Relaxed structures from a DFT study of a neutral Cd atom on Ga's site in clean GaAs(001)-c(4×4)β

They can include metastable forms and reference structures, such as a clean host or a free molecule. Learned potentials proposed many of the starting structures, and made any amorphous part.

A slab (As62CdGa47H12, net moment 1 μB), relaxed in r2SCAN+rVV10 with the first 28 atoms held:
122
Lattice="11.2954 0 0 0 11.2954 0 0 0 32.5" pbc="T T F"
H 3.413 0.589 6
H 9.061 0.589 6
H 5.058 2.235 6
H 10.706 2.235 6
H 0.589 3.413 6
H 6.237 3.413 6
H 3.413 6.237 6
H 9.061 6.237 6
H 5.058 7.882 6
H 10.706 7.882 6
H 0.589 9.061 6
H 6.237 9.061 6
As 4.236 1.412 6.994
As 9.883 1.412 6.994
As 1.412 4.236 6.994
As 7.06 4.236 6.994
As 4.236 7.06 6.994
As 9.883 7.06 6.994
As 1.412 9.883 6.994
As 7.06 9.883 6.994
Ga 0 0 8.406
Ga 5.648 0 8.406
Ga 2.824 2.824 8.406
Ga 8.472 2.824 8.406
Ga 0 5.648 8.406
Ga 5.648 5.648 8.406
Ga 2.824 8.472 8.406
Ga 8.472 8.472 8.406
As 1.422 1.374 9.816
As 7.071 1.373 9.819
As 4.196 4.247 9.822
As 9.847 4.244 9.813
As 1.423 7.021 9.82
As 7.069 7.022 9.814
As 4.197 9.894 9.814
As 9.844 9.895 9.822
Ga 5.611 2.785 11.202
Ga 11.258 2.785 11.197
Ga 5.609 8.435 11.193
Ga 11.258 8.432 11.202
Ga 2.748 5.574 11.271
Ga 8.398 5.573 11.251
Ga 2.75 11.221 11.258
Ga 8.396 11.223 11.271
As 4.189 1.36 12.619
As 9.84 1.373 12.625
As 4.194 7.02 12.622
As 9.832 7.007 12.615
As 1.339 4.168 12.669
As 7.001 4.176 12.659
As 1.352 9.819 12.663
As 6.987 9.813 12.665
Ga 5.598 5.611 14.048
Ga 8.419 8.398 14.048
Ga 2.776 2.755 14.05
Ga 8.434 2.779 14.058
Ga 11.217 5.596 14.058
Ga 2.787 8.418 14.059
Ga 5.578 11.242 14.059
Ga 11.241 11.254 14.051
As 7.006 1.364 15.444
As 4.192 4.184 15.437
As 1.353 7.006 15.444
As 9.829 9.821 15.437
As 1.361 1.357 15.474
As 9.822 4.191 15.502
As 7.009 7.003 15.484
As 4.18 9.833 15.498
Ga 2.764 5.582 16.829
Ga 8.424 11.241 16.829
Ga 5.595 2.773 16.858
Ga 11.249 2.768 16.903
Ga 8.403 5.602 16.928
Ga 5.604 8.413 16.911
Ga 11.244 8.422 16.858
Ga 2.758 11.247 16.909
As 9.83 1.309 18.271
As 4.177 1.395 18.292
As 1.407 4.182 18.278
As 6.984 4.154 18.313
As 4.135 6.982 18.269
As 9.857 7.027 18.305
As 1.321 9.833 18.299
As 7.029 9.876 18.276
Ga 8.425 2.716 19.683
Ga 5.495 5.525 19.691
Ga 11.292 5.589 19.683
Ga 2.738 8.41 19.684
Ga 8.489 8.514 19.691
Ga 5.598 11.276 19.684
Ga 2.769 2.776 19.761
Ga 11.233 11.245 19.76
As 6.911 7.1 20.85
As 10.01 4.001 20.972
As 4.093 9.917 21.028
As 1.383 1.332 21.157
As 6.986 1.371 21.158
As 1.344 7.025 21.157
As 4.142 4.151 21.272
As 9.86 9.869 21.271
Cd 8.445 5.566 22.14
Ga 5.555 8.457 22.221
Ga 8.488 0.136 22.638
Ga 11.283 2.729 22.595
Ga 2.579 5.521 22.638
Ga 2.771 11.239 22.601
Ga 5.469 2.57 22.682
Ga 0.146 8.543 22.681
As 6.974 4.266 23.835
As 9.744 7.037 23.835
As 4.295 7.078 23.771
As 6.933 9.716 23.773
As 4.068 1.26 24.201
As 9.87 1.467 24.171
As 1.249 4.14 24.173
As 1.454 9.942 24.202
As 6.06 6.102 25.233
As 7.908 7.949 25.233
As 8.771 3.369 25.265
As 10.641 5.238 25.264
As 3.364 8.81 25.288
As 5.2 10.647 25.289

A slab (As62CdGa47H12, net moment 1 μB), relaxed in r2SCAN+rVV10 with the first 28 atoms held:
122
Lattice="11.2954 0 0 0 11.2954 0 0 0 32.5" pbc="T T F"
H 3.413 0.589 6
H 9.061 0.589 6
H 5.058 2.235 6
H 10.706 2.235 6
H 0.589 3.413 6
H 6.237 3.413 6
H 3.413 6.237 6
H 9.061 6.237 6
H 5.058 7.882 6
H 10.706 7.882 6
H 0.589 9.061 6
H 6.237 9.061 6
As 4.236 1.412 6.994
As 9.883 1.412 6.994
As 1.412 4.236 6.994
As 7.06 4.236 6.994
As 4.236 7.06 6.994
As 9.883 7.06 6.994
As 1.412 9.883 6.994
As 7.06 9.883 6.994
Ga 0 0 8.406
Ga 5.648 0 8.406
Ga 2.824 2.824 8.406
Ga 8.472 2.824 8.406
Ga 0 5.648 8.406
Ga 5.648 5.648 8.406
Ga 2.824 8.472 8.406
Ga 8.472 8.472 8.406
As 1.423 1.373 9.817
As 7.071 1.372 9.818
As 4.196 4.247 9.82
As 9.845 4.246 9.815
As 1.423 7.021 9.818
As 7.07 7.021 9.815
As 4.197 9.894 9.815
As 9.845 9.895 9.821
Ga 5.61 2.785 11.197
Ga 11.257 2.786 11.195
Ga 5.61 8.434 11.193
Ga 11.259 8.433 11.2
Ga 2.747 5.574 11.269
Ga 8.396 5.572 11.258
Ga 2.75 11.22 11.261
Ga 8.397 11.222 11.269
As 4.191 1.363 12.619
As 9.84 1.373 12.623
As 4.194 7.018 12.62
As 9.835 7.01 12.616
As 1.339 4.168 12.667
As 6.995 4.17 12.661
As 1.351 9.816 12.665
As 6.989 9.813 12.665
Ga 2.777 2.758 14.049
Ga 5.589 5.602 14.049
Ga 8.425 8.404 14.049
Ga 8.429 2.771 14.058
Ga 11.221 5.599 14.058
Ga 2.789 8.415 14.059
Ga 5.583 11.246 14.057
Ga 11.24 11.254 14.051
As 4.181 4.182 15.45
As 9.828 9.831 15.448
As 1.366 1.353 15.47
As 7.013 1.354 15.455
As 9.818 4.191 15.491
As 1.361 7.002 15.451
As 7.013 6.996 15.469
As 4.18 9.839 15.487
Ga 5.593 2.766 16.856
Ga 11.247 2.767 16.881
Ga 2.753 5.575 16.858
Ga 8.402 5.599 16.919
Ga 5.609 8.413 16.879
Ga 11.254 8.429 16.853
Ga 2.765 11.249 16.91
Ga 8.425 11.241 16.864
As 9.846 1.329 18.286
As 4.188 1.382 18.3
As 1.372 4.165 18.292
As 6.979 4.154 18.301
As 4.157 6.999 18.254
As 9.861 7.031 18.287
As 1.328 9.838 18.304
As 7.031 9.835 18.283
Ga 8.42 2.732 19.683
Ga 5.497 5.542 19.673
Ga 11.259 5.591 19.686
Ga 2.747 8.402 19.671
Ga 8.502 8.492 19.705
Ga 5.616 11.254 19.682
Ga 2.776 2.773 19.751
Ga 11.242 11.248 19.768
As 7.022 6.988 20.913
As 4.136 9.866 21.042
As 7.047 1.304 21.112
As 9.888 4.113 21.051
As 1.344 7.023 21.134
As 1.373 1.353 21.173
As 4.1 4.217 21.192
As 9.867 9.863 21.282
Ga 5.62 8.41 22.247
Ga 8.437 5.593 22.271
Ga 8.545 0.187 22.648
Ga 11.262 2.778 22.604
Ga 2.576 5.509 22.593
Ga 0.128 8.496 22.641
Ga 2.663 11.115 22.595
Cd 5.571 2.716 22.722
As 4.363 7.006 23.762
As 9.756 6.956 23.767
As 6.979 9.711 23.789
As 7.182 4.396 23.946
As 4.219 0.95 24.084
As 9.948 1.475 24.213
As 1.324 4.108 24.154
As 1.415 9.819 24.236
As 8.015 7.973 25.235
As 10.763 5.27 25.292
As 6.18 6.194 25.298
As 3.326 8.641 25.285
As 8.946 3.442 25.373
As 5.161 10.447 25.352

A slab (As62CdGa47H12, net moment 1 μB), relaxed in r2SCAN+rVV10 with the first 28 atoms held:
122
Lattice="11.2954 0 0 0 11.2954 0 0 0 32.5" pbc="T T F"
H 3.413 0.589 6
H 9.061 0.589 6
H 5.058 2.235 6
H 10.706 2.235 6
H 0.589 3.413 6
H 6.237 3.413 6
H 3.413 6.237 6
H 9.061 6.237 6
H 5.058 7.882 6
H 10.706 7.882 6
H 0.589 9.061 6
H 6.237 9.061 6
As 4.236 1.412 6.994
As 9.883 1.412 6.994
As 1.412 4.236 6.994
As 7.06 4.236 6.994
As 4.236 7.06 6.994
As 9.883 7.06 6.994
As 1.412 9.883 6.994
As 7.06 9.883 6.994
Ga 0 0 8.406
Ga 5.648 0 8.406
Ga 2.824 2.824 8.406
Ga 8.472 2.824 8.406
Ga 0 5.648 8.406
Ga 5.648 5.648 8.406
Ga 2.824 8.472 8.406
Ga 8.472 8.472 8.406
As 1.422 1.374 9.816
As 7.071 1.373 9.819
As 4.197 4.246 9.822
As 9.845 4.247 9.814
As 1.423 7.021 9.819
As 7.07 7.021 9.814
As 4.197 9.894 9.814
As 9.845 9.894 9.822
Ga 5.61 2.783 11.203
Ga 11.256 2.788 11.194
Ga 5.61 8.433 11.192
Ga 11.26 8.433 11.203
Ga 2.748 5.574 11.269
Ga 8.397 5.574 11.256
Ga 2.75 11.221 11.258
Ga 8.397 11.223 11.269
As 4.188 1.36 12.621
As 9.84 1.374 12.622
As 4.195 7.019 12.62
As 9.835 7.01 12.618
As 1.338 4.168 12.666
As 6.998 4.174 12.661
As 1.353 9.82 12.665
As 6.989 9.813 12.664
Ga 2.772 2.756 14.049
Ga 11.241 11.258 14.049
Ga 8.432 2.775 14.058
Ga 5.592 5.606 14.05
Ga 11.222 5.599 14.058
Ga 2.793 8.419 14.058
Ga 8.424 8.405 14.05
Ga 5.578 11.237 14.058
As 7.003 1.359 15.444
As 4.178 4.185 15.442
As 1.359 7.01 15.443
As 9.829 9.835 15.442
As 1.365 1.353 15.475
As 9.825 4.188 15.497
As 7.011 7.002 15.476
As 4.185 9.828 15.5
Ga 5.579 2.76 16.85
Ga 2.759 5.589 16.843
Ga 11.257 8.439 16.849
Ga 8.418 11.247 16.843
Ga 11.252 2.765 16.899
Ga 8.404 5.601 16.914
Ga 5.611 8.406 16.911
Ga 2.764 11.242 16.912
As 9.828 1.322 18.279
As 4.182 1.379 18.301
As 1.395 4.184 18.286
As 6.972 4.15 18.284
As 4.15 6.977 18.281
As 9.861 7.04 18.277
As 1.337 9.83 18.308
As 7.035 9.862 18.287
Ga 8.406 2.737 19.667
Ga 5.499 5.506 19.691
Ga 11.273 5.608 19.666
Ga 2.775 8.423 19.7
Ga 8.508 8.51 19.69
Ga 5.587 11.239 19.7
Ga 2.765 2.764 19.754
Ga 11.244 11.249 19.754
As 6.998 7.014 20.879
As 9.867 4.145 20.998
As 7.015 1.341 21.138
As 1.292 1.423 21.123
As 1.376 6.996 21.137
As 4.102 9.91 21.079
As 4.16 4.118 21.268
As 9.892 9.852 21.268
Ga 8.407 5.605 22.188
Ga 5.582 8.431 22.198
Ga 8.547 0.147 22.632
Ga 11.204 2.809 22.552
Ga 2.57 5.462 22.63
Ga 5.549 2.572 22.665
Ga 0.143 8.462 22.661
Cd 2.693 0.052 22.835
As 7.095 4.314 23.739
As 9.699 6.918 23.739
As 4.313 7.02 23.739
As 6.989 9.7 23.743
As 9.934 1.463 24.164
As 1.254 4.078 24.165
As 4.341 1.378 24.416
As 1.352 9.68 24.395
As 6.114 6.079 25.188
As 7.934 7.899 25.189
As 8.807 3.372 25.263
As 10.641 5.206 25.264
As 3.38 8.712 25.262
As 5.301 10.631 25.272

A slab (As62CdGa47H12, net moment 1 μB), relaxed in r2SCAN+rVV10 with the first 28 atoms held:
122
Lattice="11.2954 0 0 0 11.2954 0 0 0 32.5" pbc="T T F"
H 3.413 0.589 6
H 9.061 0.589 6
H 5.058 2.235 6
H 10.706 2.235 6
H 0.589 3.413 6
H 6.237 3.413 6
H 3.413 6.237 6
H 9.061 6.237 6
H 5.058 7.882 6
H 10.706 7.882 6
H 0.589 9.061 6
H 6.237 9.061 6
As 4.236 1.412 6.994
As 9.883 1.412 6.994
As 1.412 4.236 6.994
As 7.06 4.236 6.994
As 4.236 7.06 6.994
As 9.883 7.06 6.994
As 1.412 9.883 6.994
As 7.06 9.883 6.994
Ga 0 0 8.406
Ga 5.648 0 8.406
Ga 2.824 2.824 8.406
Ga 8.472 2.824 8.406
Ga 0 5.648 8.406
Ga 5.648 5.648 8.406
Ga 2.824 8.472 8.406
Ga 8.472 8.472 8.406
As 1.422 1.374 9.818
As 7.073 1.376 9.816
As 4.198 4.246 9.822
As 9.844 4.244 9.812
As 1.423 7.022 9.817
As 7.069 7.022 9.815
As 4.197 9.894 9.812
As 9.847 9.893 9.823
Ga 5.617 2.788 11.204
Ga 11.253 2.786 11.197
Ga 5.609 8.436 11.194
Ga 11.263 8.432 11.206
Ga 2.749 5.578 11.271
Ga 8.398 5.571 11.258
Ga 2.754 11.221 11.262
Ga 8.402 11.231 11.269
As 4.2 1.36 12.615
As 9.841 1.376 12.632
As 4.193 7.024 12.622
As 9.838 7.002 12.614
As 1.332 4.173 12.661
As 6.999 4.176 12.67
As 1.355 9.819 12.668
As 6.987 9.824 12.655
Ga 2.777 2.759 14.029
Ga 8.423 8.408 14.028
Ga 8.432 2.777 14.076
Ga 5.59 5.614 14.061
Ga 11.218 5.593 14.072
Ga 2.791 8.418 14.072
Ga 5.587 11.246 14.07
Ga 11.245 11.255 14.061
As 4.159 4.192 15.433
As 9.826 9.814 15.43
As 1.387 1.361 15.459
As 7.01 1.359 15.468
As 9.821 4.191 15.516
As 1.359 7.003 15.457
As 7.007 7.034 15.464
As 4.183 9.838 15.505
Ga 5.569 2.782 16.849
Ga 11.267 2.749 16.897
Ga 2.756 5.581 16.873
Ga 8.381 5.624 16.915
Ga 5.611 8.424 16.927
Ga 11.246 8.427 16.861
Ga 8.444 11.231 16.856
Ga 2.767 11.255 16.926
As 9.897 1.275 18.238
As 6.902 4.232 18.24
As 4.184 1.396 18.318
As 1.378 4.181 18.314
As 4.134 7.006 18.296
As 9.853 7.036 18.299
As 1.331 9.827 18.305
As 7.025 9.879 18.313
Cd 8.365 2.708 19.722
Ga 5.481 5.524 19.702
Ga 11.275 5.62 19.717
Ga 2.736 8.422 19.706
Ga 8.489 8.5 19.71
Ga 5.578 11.26 19.74
Ga 2.76 2.771 19.78
Ga 11.237 11.235 19.758
As 6.992 7.004 20.912
As 9.955 4.19 21.118
As 4.09 9.886 21.072
As 1.344 1.354 21.171
As 1.353 7.036 21.167
As 6.897 1.295 21.292
As 4.134 4.143 21.295
As 9.838 9.88 21.281
Ga 5.587 8.419 22.246
Ga 8.407 5.59 22.255
Ga 11.247 2.763 22.628
Ga 2.733 11.241 22.635
Ga 8.468 0.119 22.703
Ga 5.407 2.533 22.743
Ga 2.563 5.511 22.658
Ga 0.105 8.522 22.667
As 7.03 4.29 23.777
As 9.659 6.969 23.808
As 4.287 7.063 23.775
As 6.917 9.687 23.823
As 9.891 1.459 24.198
As 1.253 4.131 24.213
As 1.406 9.907 24.215
As 3.992 1.258 24.287
As 6.057 6.072 25.233
As 8.782 3.38 25.29
As 10.615 5.22 25.29
As 7.86 7.894 25.274
As 3.329 8.78 25.294
As 5.153 10.619 25.32

A slab (As62CdGa47H12, net moment 0.6 μB), relaxed in r2SCAN+rVV10 with the first 28 atoms held:
122
Lattice="11.2954 0 0 0 11.2954 0 0 0 32.5" pbc="T T F"
H 3.413 0.589 6
H 9.061 0.589 6
H 5.058 2.235 6
H 10.706 2.235 6
H 0.589 3.413 6
H 6.237 3.413 6
H 3.413 6.237 6
H 9.061 6.237 6
H 5.058 7.882 6
H 10.706 7.882 6
H 0.589 9.061 6
H 6.237 9.061 6
As 4.236 1.412 6.994
As 9.883 1.412 6.994
As 1.412 4.236 6.994
As 7.06 4.236 6.994
As 4.236 7.06 6.994
As 9.883 7.06 6.994
As 1.412 9.883 6.994
As 7.06 9.883 6.994
Ga 0 0 8.406
Ga 5.648 0 8.406
Ga 2.824 2.824 8.406
Ga 8.472 2.824 8.406
Ga 0 5.648 8.406
Ga 5.648 5.648 8.406
Ga 2.824 8.472 8.406
Ga 8.472 8.472 8.406
As 1.424 1.376 9.813
As 7.069 1.373 9.821
As 4.196 4.244 9.819
As 9.846 4.246 9.816
As 1.421 7.021 9.821
As 7.07 7.022 9.812
As 4.199 9.893 9.816
As 9.846 9.893 9.82
Ga 5.607 2.784 11.206
Ga 11.264 2.79 11.197
Ga 5.614 8.434 11.195
Ga 11.26 8.436 11.207
Ga 2.748 5.571 11.269
Ga 8.399 5.579 11.259
Ga 2.756 11.229 11.26
Ga 8.401 11.224 11.271
As 4.192 1.362 12.632
As 9.851 1.373 12.617
As 4.2 7.012 12.614
As 9.834 7.014 12.624
As 1.34 4.17 12.674
As 6.991 4.179 12.657
As 1.353 9.829 12.66
As 6.994 9.812 12.666
Ga 8.436 2.779 14.038
Ga 2.795 8.419 14.039
Ga 2.776 2.76 14.068
Ga 5.59 5.607 14.063
Ga 11.221 5.604 14.071
Ga 8.425 8.408 14.067
Ga 5.588 11.237 14.071
Ga 11.248 11.264 14.062
As 7.037 1.357 15.434
As 1.363 7.03 15.435
As 1.365 1.359 15.495
As 4.182 4.188 15.464
As 9.801 4.194 15.486
As 7.009 7.003 15.492
As 4.187 9.807 15.487
As 9.834 9.84 15.457
Ga 5.611 2.747 16.842
Ga 11.235 2.794 16.899
Ga 2.741 5.605 16.852
Ga 8.4 5.601 16.942
Ga 5.606 8.405 16.934
Ga 11.26 8.438 16.867
Ga 2.788 11.23 16.907
Ga 8.433 11.255 16.875
As 4.245 1.333 18.241
As 9.842 1.338 18.316
As 6.97 4.146 18.316
As 1.331 4.239 18.25
As 4.149 6.973 18.311
As 9.855 7.052 18.3
As 1.335 9.84 18.322
As 7.05 9.852 18.307
Ga 8.416 2.748 19.717
Ga 5.512 5.514 19.741
Ga 11.262 5.613 19.693
Ga 2.75 8.414 19.717
Ga 8.511 8.508 19.724
Ga 5.611 11.264 19.693
Cd 2.803 2.797 19.811
Ga 11.244 11.247 19.796
As 7.02 7.019 20.919
As 9.906 4.12 21.063
As 4.119 9.907 21.063
As 6.999 1.366 21.178
As 1.367 6.999 21.178
As 1.295 1.295 21.288
As 9.866 9.866 21.312
As 4.238 4.238 21.432
Ga 8.426 5.591 22.249
Ga 5.592 8.427 22.247
Ga 8.518 0.172 22.692
Ga 5.522 2.587 22.727
Ga 11.23 2.764 22.663
Ga 2.586 5.52 22.726
Ga 0.172 8.518 22.692
Ga 2.763 11.231 22.664
As 7.102 4.314 23.825
As 9.72 6.951 23.78
As 4.315 7.101 23.823
As 6.95 9.72 23.78
As 4.1 1.27 24.235
As 1.269 4.1 24.236
As 9.893 1.474 24.265
As 1.473 9.893 24.266
As 6.123 6.124 25.247
As 7.937 7.937 25.226
As 10.656 5.243 25.324
As 5.242 10.656 25.324
As 8.823 3.422 25.359
As 3.422 8.822 25.357

A slab (As62CdGa47H12, net moment 0.4 μB), relaxed in r2SCAN+rVV10 with the first 28 atoms held:
122
Lattice="11.2954 0 0 0 11.2954 0 0 0 32.5" pbc="T T F"
H 3.413 0.589 6
H 9.061 0.589 6
H 5.058 2.235 6
H 10.706 2.235 6
H 0.589 3.413 6
H 6.237 3.413 6
H 3.413 6.237 6
H 9.061 6.237 6
H 5.058 7.882 6
H 10.706 7.882 6
H 0.589 9.061 6
H 6.237 9.061 6
As 4.236 1.412 6.994
As 9.883 1.412 6.994
As 1.412 4.236 6.994
As 7.06 4.236 6.994
As 4.236 7.06 6.994
As 9.883 7.06 6.994
As 1.412 9.883 6.994
As 7.06 9.883 6.994
Ga 0 0 8.406
Ga 5.648 0 8.406
Ga 2.824 2.824 8.406
Ga 8.472 2.824 8.406
Ga 0 5.648 8.406
Ga 5.648 5.648 8.406
Ga 2.824 8.472 8.406
Ga 8.472 8.472 8.406
As 1.429 1.372 9.811
As 7.07 1.374 9.825
As 4.198 4.245 9.827
As 9.84 4.249 9.81
As 1.419 7.025 9.822
As 7.072 7.017 9.81
As 4.195 9.9 9.81
As 9.849 9.89 9.824
Ga 5.614 2.788 11.22
Ga 11.262 2.791 11.174
Ga 5.614 8.439 11.172
Ga 11.263 8.436 11.22
Ga 2.752 5.584 11.277
Ga 8.398 5.575 11.268
Ga 2.761 11.231 11.271
Ga 8.406 11.226 11.277
As 4.194 1.366 12.644
As 9.872 1.376 12.607
As 1.318 4.175 12.65
As 9.834 7.011 12.635
As 4.198 7.051 12.606
As 6.994 9.793 12.649
As 7.002 4.178 12.682
As 1.36 9.827 12.678
Ga 2.757 2.785 14.048
Ga 5.575 5.635 14.047
Ga 8.462 2.759 14.052
Ga 11.223 5.598 14.081
Ga 2.801 8.429 14.081
Ga 8.42 8.405 14.074
Ga 5.608 11.226 14.058
Ga 11.251 11.266 14.072
As 7.09 1.294 15.388
As 4.113 4.265 15.387
As 1.375 1.366 15.501
As 9.821 4.19 15.522
As 1.354 7.023 15.467
As 7.009 7 15.505
As 4.19 9.846 15.525
As 9.845 9.826 15.464
Cd 5.587 2.764 16.854
Ga 11.253 2.772 16.932
Ga 2.751 5.596 16.866
Ga 5.609 8.414 16.939
Ga 11.254 8.431 16.876
Ga 8.437 11.242 16.865
Ga 8.413 5.609 16.965
Ga 2.758 11.245 16.961
As 9.83 1.335 18.325
As 1.398 4.179 18.333
As 4.156 6.975 18.316
As 9.875 7.048 18.323
As 1.315 9.824 18.34
As 7.027 9.877 18.319
As 4.116 1.343 18.411
As 7.047 4.209 18.407
Ga 5.525 5.524 19.749
Ga 11.271 5.595 19.724
Ga 2.749 8.403 19.723
Ga 8.494 8.511 19.724
Ga 5.575 11.254 19.744
Ga 2.744 2.748 19.828
Ga 8.435 2.76 19.75
Ga 11.233 11.251 19.799
As 7.005 7.033 20.95
As 9.925 4.116 21.111
As 4.111 9.872 21.102
As 1.327 1.357 21.232
As 7.005 1.358 21.191
As 1.36 7.002 21.195
As 4.14 4.149 21.31
As 9.856 9.872 21.311
Ga 8.415 5.592 22.251
Ga 5.589 8.419 22.289
Ga 2.757 11.239 22.645
Ga 8.509 0.153 22.705
Ga 5.487 2.566 22.692
Ga 11.243 2.762 22.692
Ga 2.564 5.485 22.708
Ga 0.141 8.517 22.691
As 7.059 4.308 23.794
As 9.698 6.946 23.796
As 4.302 7.058 23.815
As 6.936 9.716 23.82
As 4.083 1.267 24.234
As 1.442 9.911 24.238
As 9.895 1.453 24.263
As 1.27 4.101 24.27
As 8.784 3.395 25.328
As 10.622 5.223 25.327
As 6.101 6.095 25.254
As 7.911 7.912 25.252
As 3.37 8.797 25.326
As 5.195 10.637 25.332

A slab (As62CdGa47H12, net moment 0.3 μB), relaxed in r2SCAN+rVV10 with the first 28 atoms held:
122
Lattice="11.2954 0 0 0 11.2954 0 0 0 32.5" pbc="T T F"
H 3.413 0.589 6
H 9.061 0.589 6
H 5.058 2.235 6
H 10.706 2.235 6
H 0.589 3.413 6
H 6.237 3.413 6
H 3.413 6.237 6
H 9.061 6.237 6
H 5.058 7.882 6
H 10.706 7.882 6
H 0.589 9.061 6
H 6.237 9.061 6
As 4.236 1.412 6.994
As 9.883 1.412 6.994
As 1.412 4.236 6.994
As 7.06 4.236 6.994
As 4.236 7.06 6.994
As 9.883 7.06 6.994
As 1.412 9.883 6.994
As 7.06 9.883 6.994
Ga 0 0 8.406
Ga 5.648 0 8.406
Ga 2.824 2.824 8.406
Ga 8.472 2.824 8.406
Ga 0 5.648 8.406
Ga 5.648 5.648 8.406
Ga 2.824 8.472 8.406
Ga 8.472 8.472 8.406
As 1.42 1.376 9.822
As 7.061 1.379 9.815
As 4.202 4.237 9.818
As 9.845 4.247 9.816
As 1.417 7.03 9.815
As 7.07 7.021 9.816
As 4.199 9.892 9.82
As 9.854 9.889 9.818
Ga 5.609 2.782 11.22
Ga 11.258 2.794 11.206
Ga 2.756 5.581 11.247
Ga 5.617 8.435 11.203
Ga 11.269 8.443 11.22
Ga 8.404 11.23 11.247
Ga 8.404 5.58 11.267
Ga 2.756 11.227 11.272
As 4.191 1.362 12.646
As 9.821 1.38 12.612
As 4.201 7.001 12.609
As 9.841 7.017 12.634
As 7.017 9.818 12.65
As 1.344 4.197 12.653
As 7.001 4.177 12.674
As 1.359 9.826 12.687
Ga 2.755 2.78 14.052
Ga 8.433 2.777 14.079
Ga 5.594 5.61 14.071
Ga 11.235 5.609 14.08
Ga 2.822 8.406 14.06
Ga 8.433 8.417 14.071
Ga 5.604 11.22 14.061
Ga 11.23 11.287 14.05
As 1.306 1.423 15.431
As 7.006 1.36 15.473
As 4.181 4.186 15.468
As 9.818 4.207 15.517
As 1.371 7.019 15.473
As 7.03 6.996 15.498
As 4.249 9.775 15.454
As 9.84 9.845 15.468
Ga 5.604 2.784 16.89
Ga 11.248 2.783 16.911
Ga 2.765 5.59 16.884
Ga 8.412 5.607 16.947
Ga 5.624 8.407 16.916
Ga 11.247 8.427 16.89
Ga 8.43 11.255 16.884
Cd 2.769 11.25 16.964
As 9.846 1.334 18.325
As 1.397 4.179 18.331
As 6.996 4.169 18.333
As 4.154 6.994 18.315
As 9.857 7.03 18.326
As 7.031 9.871 18.32
As 4.261 1.479 18.417
As 1.251 9.764 18.425
Ga 5.631 0.004 19.745
Ga 8.425 2.743 19.725
Ga 5.506 5.524 19.731
Ga 11.279 5.601 19.725
Ga 2.728 8.392 19.747
Ga 8.502 8.515 19.73
Ga 2.797 2.801 19.824
Ga 11.22 11.231 19.824
As 7.005 7.019 20.929
As 9.905 4.121 21.081
As 4.121 9.904 21.06
As 1.36 1.369 21.192
As 7.043 1.363 21.227
As 1.366 6.982 21.227
As 4.151 4.183 21.345
As 9.841 9.873 21.345
Ga 8.419 5.599 22.251
Ga 5.59 8.434 22.255
Ga 2.771 11.251 22.627
Ga 8.526 0.155 22.749
Ga 5.501 2.577 22.698
Ga 11.255 2.768 22.654
Ga 2.571 5.494 22.75
Ga 0.148 8.522 22.698
As 7.071 4.316 23.798
As 9.704 6.95 23.795
As 4.306 7.087 23.807
As 6.934 9.717 23.81
As 4.089 1.274 24.226
As 1.452 9.932 24.226
As 9.936 1.464 24.267
As 1.263 4.085 24.269
As 6.102 6.111 25.247
As 7.913 7.919 25.247
As 8.802 3.395 25.328
As 10.628 5.224 25.327
As 3.376 8.818 25.326
As 5.202 10.647 25.328
